Formula	Case	Method	Remark	Mean Cl-Y ICOHP (added Cl bonded to 3 Y) [eV]	Mean Cl-Y bond order ICOBI (added Cl bonded to 3 Y)
bixbyite Y2O3(111) with 3.1 bridging OH nm⁻², after Cl substitution of 2.1 OH nm⁻²	1.94 nm² cell	r²SCAN+rVV10	from a provisional projection	-2.11	0.31